DFT results

| crystal | symmetry | functional | calculated band gap Eg [eV] | lab value |
|---|---|---|---|---|
| BaSrScNbO6 | I-4 | HSE06 | 4.44 | - |
| F₆HfLi₂ | P-31m | HSE06 | 9.93 | - |
| Ac₇Cl₂₅K₄ | Pm | HSEsol | 5.80 | - |
| cerussite (CO₃Pb) | - | HSE06 | 4.49 | band gap 4.4 eV |